Computed values

| Formula | System | Functional | Distance from the Ge atom to its nearest neighbour, Zn (charge -2) [Å] | Displacement of the Ge atom from the lattice site (charge -2) [Å] |
|---|---|---|---|---|
| zinc telluride | Ge_Te defect | DD-RSH-CAM | 2.36 | 0.04 |